DFT results

Formula; Space group; Functional; Result
cubic ScTiFe2; Fm-3m; r2SCAN; "site magnetic moment (max.) 2.44 Bohr magnetons; μ_0M_s 0.40 T; absolute spin polarisation at the Fermi level 60 %"
tetragonal LiMn2Sb2; P-4m2; r2SCAN; "site magnetic moment (max.) 4.35 Bohr magnetons; μ_0M_s 0.81 T; absolute spin polarisation at the Fermi level 100 %; energetic preference for ferromagnetism over the lowest-lying alternative ordering 67 meV per magnetic atom"